First-principles data

Crystal & Space group & Functional & Bulk elastic modulus [GPa] \\
\hline
FeCo₁₀B₃ & No. 225 & r²SCAN & 224 \\
CuZnSe2 & I-42d & r²SCAN & 69 \\
Sc₃Pd₇Au₂ & No. 65 & r2SCAN+rVV10 & 169 \\
GeBrCl₂ & No. 123 & r2SCAN+rVV10 & 40 \\
Ca₂AgO₃ & No. 71 & r²SCAN & 111 \\
Sc₄Co₂Cd₂In₃ & No. 10 & r²SCAN & 72 \\
Zn₂AsN₃ & No. 44 & r²SCAN & 167 \\
Au₂HgAsP & No. 36 & r2SCAN+rVV10 & 74 \\
Cs₂CdSnTe₄ & No. 15 & r2SCAN+rVV10 & 17 \\
CuSiPS & No. 160 & r2SCAN+rVV10 & 101 \\
LiGa₂AsS₂ & No. 119 & r²SCAN & 54 \\
LiTlS & No. 129 & PBEsol & 26 \\